Simulation summary

AgMo$_{3}$ (R$\bar{3}$m, No. 166) by DFT (PBE) → density of states within about 0.4 eV of the Fermi level 1.169 states/eV per atom, highest zone-centre vibration of the computed cell 204.5 cm⁻¹
In$_{6}$GaSb$_{7}$ (R3m, No. 160), +1.6% equibiaxial strain in (0001) by DFT (PBE) (remark: doubtful) → density of states within about 0.4 eV of the Fermi level 0.066 states/eV per atom
platinum monogermanide (P2$_{1}$3, No. 198) by DFT (PBE) → density of states within about 0.4 eV of the Fermi level 0.305 states/eV per atom, highest zone-centre vibration of the computed cell 178.1 cm⁻¹
NbWS$_{4}$ (P$\bar{3}$m1, No. 164), -2.25% equibiaxial strain in (0001), other strain components zero by PBE+D3(BJ) → density of states within about 0.4 eV of the Fermi level 0.349 states/eV per atom, energy relative to the unstrained cell 16.80 meV/atom, mean in-plane stress, positive in tension -6.663 GPa